Simulation summary

According to r2SCAN, orthorhombic CoTmSi₂ (space group Cmcm, No. 63) has a volume of 15.6 Å³ per atom. According to r2SCAN+U+rVV10, monoclinic Ti₂HgI₆ (space group C2/m, No. 12) has a volume of 42.0 Å³ per atom. At the r2SCAN+rVV10 level, rhombohedral VU₃Rb₃S₈ (space group R3̄m, No. 166) shows a volume of 28.1 Å³ per atom. According to r2SCAN, rhombohedral NpMg₂NaO₆ (space group R3, No. 146) has a volume of 12.1 Å³ per atom. At the r2SCAN+rVV10 level, Rb2PbHg2Se4 (space group C2/m) shows a volume of 30.7 Å³ per atom. According to r2SCAN, monoclinic RhRu₅ (space group Cm, No. 8) has a volume of 13.5 Å³ per atom. At the r2SCAN level, BaCu (space group Pnma) shows a volume of 35.2 Å³ per atom. According to r2SCAN, orthorhombic PdAgO₂ (space group Pmna, No. 53) has a volume of 13.5 Å³ per atom. At the r2SCAN level, tetragonal MnCrLaC₂ (space group I4̄m2, No. 119) shows a volume of 13.2 Å³ per atom. At the r2SCAN level, tetragonal Ni₁₄FeSi (space group P4/mmm, No. 123) shows a volume of 10.6 Å³ per atom. According to r2SCAN+rVV10, TiNF (space group Pmmn) has a volume of 11.4 Å³ per atom. At the r2SCAN+rVV10 level, Ba8AsN4 (space group C2/m) shows a volume of 32.9 Å³ per atom. At the r2SCAN+rVV10 level, cubic Zr₆PdCl₁₅ (space group Im3̄m, No. 229) shows a volume of 24.8 Å³ per atom. According to r2SCAN, tetragonal Ga₂MoTi₂ (space group P4/mbm, No. 127) has a volume of 15.7 Å³ per atom. At the r2SCAN level, orthorhombic Au₂Pd₂Ba₃Ge₄ (space group Immm, No. 71) shows a volume of 24.8 Å³ per atom. According to r2SCAN, cubic Np₃AcTl₄O₁₂ (space group Im3̄m, No. 229) has a volume of 16.9 Å³ per atom. According to r2SCAN, monoclinic GaSc₆As₂Se₃ (space group C2/m, No. 12) has a volume of 20.6 Å³ per atom. At the r2SCAN level, orthorhombic PtRhP (space group Pcca, No. 54) shows a volume of 14.7 Å³ per atom. According to r2SCAN+rVV10, La4CSb2 (space group I4/mmm) has a volume of 30.6 Å³ per atom. According to r2SCAN, tetragonal InAu₂Zr₃ (space group P4/mmm, No. 123) has a volume of 20.3 Å³ per atom. According to r2SCAN+rVV10, monoclinic TlCs₂TeSe (space group P2₁/m, No. 11) has a volume of 41.6 Å³ per atom. According to r2SCAN+rVV10, La4GeS2 (space group Cmcm) has a volume of 28.6 Å³ per atom. According to r2SCAN, tetragonal Pt₃CaB (space group P4mm, No. 99) has a volume of 15.7 Å³ per atom. At the r2SCAN level, YMg5Rh6 (space group Cmmm) shows a volume of 15.6 Å³ per atom.